Ti2GeO6 [P-31m] was studied in r2SCAN+U+rVV10, where its average volume per atom equals 10 Å3/atom.